Computed values

formula, case, functional, remark, result
surface step H2* → 2 H* over Al-terminated RuAl(100) carrying 14.9 Al per nm², 1.07 nm² cell, RPBE//rev-vdW-DF2, the layer is metastable, "activation barrier from the adsorbed reactant 0.78 eV; reverse activation barrier from the separately adsorbed products 0.88 eV; energy of the transition state relative to the gas-phase reactant 0.80 eV; energy of the transition state less that on the clean surface, both relative to the gas -0.19 eV"
single interstitial La atom in a-HfSiO4, "charge +3, Fermi level at mid-gap, mean over cells' lowest sites", DFT-r2SCAN, not checked against measurements; a learned potential made the glass; the glass settled further in some cells, solution energy (against bulk La) -5.08 eV; solution energy (against a free La atom) -9.01 eV